Calculated properties

compound & case & method & remark & +1/-1 CTL referenced to the 4H-SiC VBM [eV] \\
\hline
O vacancy–F complex in the interface region of SiO2 on 4H-SiC(11-20) & 0.6 Å deep in a-SiO2, measured from interface 1 & DFT-HSE06 & one site in one model; this method missed its lab check & 2.40 \\